First-principles data

When PbCl2F (I4/mmm, No. 139) is calculated with HSEsol (remark: doubtful: it includes the strain energy of another functional's geometry), the energy relative to the composition-weighted average of PbF3 and PbCl3 in their Fm-3m forms is -7.741 meV atom⁻¹.